DFT results

r2SCAN-D4/SMD//B3LYP-D4 predicts that the tin silicate model compound Si(OH)$_3$-OSn(OH)$_3$ undergoing neutral Si–O hydrolysis in aqueous medium (3 further explicit waters, in pure water, an alternative to the lowest path found, associative path) (remark: this method missed its lab check; the metal has fewer neighbors than in many solids, so may react far more easily than its film; the metal may hold too few waters; forms with a further bridge, which can be much lower, were left out) has a maximum Gibbs energy rise from the reactants or any minimum to a later transition state at 25 °C of 61.6 kJ/mol.
rev-vdW-DF2//r2SCAN+rVV10 gives MoCl5 adsorbed on a full inhibitor layer of butanoic acid (bound by nPrCOOH + OH* → C4H7O2* + H2O; 3.4 per nm²) on amorphous SiO2 with 4.1 OH per nm² (1.45 nm² cell) (remark: not checked against measurements; one patch of a glass that a learned potential made; the slab has a lower form) a non-dissociative adsorption energy (negative if bound) of -1.10 eV.
ωB97M-V//ωB97X-D3(BJ) predicts that the gas-phase formation of WHF$_5$ and SiHCl$_2$F from WF$_6$ and SiH$_2$Cl$_2$ via ligand exchange has an Eckart κ(T) for the highest transition state at T = 100 °C of 1, an Eckart κ(T) for the highest transition state at T = 200 °C of 1, an Eckart κ(T) for the highest transition state at T = 300 °C of 1 and an Eckart κ(T) for the highest transition state at T = 400 °C of 1.
rev-vdW-DF2 predicts that the reaction I2* → 2 I* on Si-terminated TaSi2(10-12) (remark: this method missed its lab check; the saddle is mainly another motion than the bond's breaking) has an activation barrier relative to the adsorbed reactant of 0.04 eV and a transition-state energy referenced to the vapor-phase reactant of -0.70 eV.
PBEsol on HSE06 geometries gives B$_{\mathrm{C}}$–B$_{\mathrm{C}}$ in 4H-CSi (4H polytype, charge +1, spin 1/2, on the quasi-cubic site of C and the quasi-cubic site of C, about C1 symmetry, nucleus: C with 4 Si at 1.88 to 1.90 Å, 3.24 Å from the atom with the most spin) (remark: probably depends on the cell's size) an A$_{iso}$(¹³C) of 1.98 MHz, a ¹³C anisotropic hyperfine parameter b (A∥ = a + 2b) of 3.61 MHz and a N↑ − N↓ in the atom's Voronoi cell of 0.032 electrons.
optB88-vdW//rev-vdW-DF2 gives the reaction Ir(cyclo[CCH2CH2CHCHCH2CH2CH])(Cp)* → Ir(Cp)* + cyclo[CCH2CH2CHCHCH2CH2CH]* on Ir(211) (remark: this method puts whole depositions too far uphill) a Δ$_r$E for separately adsorbed species of -0.66 eV.
rev-vdW-DF2 gives the reaction CH3* → CH2* + H* on Ni/Si-terminated NiSi(010) (axes b < a < c) (remark: this method missed its lab check) an activation barrier relative to the adsorbed reactant of 1.44 eV.
ωB97M-V//ωB97X-D3(BJ) predicts that the gas-phase ligand exchange Rh(cod)Cp + Al(CH3)3 → Rh(CH3)(cod) + Al(CH3)2Cp (cod: 1,5-cyclooctadiene) (remark: not checked against measurements) has an enthalpy change of the reaction at 298 K of 154.6 kJ/mol, a molar Gibbs energy change on reaction at 100 °C and a pressure of 1 bar of 146.3 kJ/mol, a molar Gibbs energy change on reaction at 200 °C and a pressure of 1 bar of 143.7 kJ/mol, a molar Gibbs energy change on reaction at 300 °C and a pressure of 1 bar of 140.9 kJ/mol and a molar Gibbs energy change on reaction at 400 °C and a pressure of 1 bar of 138.0 kJ/mol.